Computed values

Calculations on NaBrF₂ (space group R3̄m) (P = 10 GPa) with HSE06 yield an a-axis lattice constant of 3.434 angstrom, a c of 17.49 angstrom, a crystal density of 3.929 g/cm^3, an average nearest-neighbour interatomic distance of 2.008 angstrom, a shortest F–neighbor distance in the first coordination shell of 1.942 angstrom and a d_max from F to its first coordination shell of 1.942 angstrom. Calculations on intermetallic Ti₂Mo₂Ru (space group I4/mmm) (+2.4% strain along [100], no Poisson relaxation) with PBEsol yield an average DOS within approximately ±0.2 eV of the Fermi level of 0.500 states/eV per atom, an E(ε) − E(0) of 9.984 meV/atom and a uniaxial tensile stress (negative in compression) of 9.461 GPa. With MACE-MPA-0 (machine-learned potential), we obtain for spinel Ti₂ZnO₄ a mean atomic volume of 11.2 Å3/atom. Calculations on ScB₃N₄ (space group P4̄3m) with HSE06+BSE yield a lowest direct exciton binding energy of 0.294 eV and a n_BSE(589 nm) of 2.556. Calculations on C₁₀H₈As₃O₆Nb (space group C2) with rVV10 yield a formation energy from the elements of -0.27 eV per atom. In the lab, Pb2Bi2S5 (cosalite, Pnma) shows a density of 7.17 g/cm³ (calculated from lattice parameters). With rev-vdW-DF2, we obtain for Pb2Bi2S5 (space group P-3m1) (P-3m1 order with 0% unlike pairs) a crystal density of 7.139 g/cm^3, an average nearest-neighbour interatomic distance of 2.831 angstrom, an a-axis lattice constant of 4.188 angstrom and a c of 30.40 angstrom. With MACE-MPA-0 (machine-learned potential), we obtain for intermetallic Y₃NiZn₂Al₃ (space group P6̄2m) (under uniaxial strain of +1% in the [0001] direction) an E(ε) − E(0) of 0.474 meV/atom and a uniaxial tensile stress (negative in compression) of 0.775 GPa. With r²SCAN, we obtain for Heusler Ru₂MnSb a Debye temperature (elastic) of 430.8 K.